Q: What does TM give for a calcium atom occupying a magnesium lattice site (Ca$_\text{Mg}$) in SrMg$_{2}$Rh$_{2}$ in I4/mmm (10% Ca)?
A: The electronic DOS in a window of about ±0.4 eV centered on the Fermi energy is 0.595 states/eV per atom.